hexagonal LuCuGe (P6₃mc); PET-OMAD-S (machine-learned potential); elastic constant C44 74.07 GPa; Poisson's ratio (Hill average) 0.237; longitudinal speed of sound in a polycrystal 4.264 km/s; transverse speed of sound in a polycrystal 2.505 km/s; elastic Debye temperature 319.5 K
monoclinic AgHg₂InSeS₃ (Cm); PET-OMat-S (machine-learned potential); energy of formation -0.27 eV per atom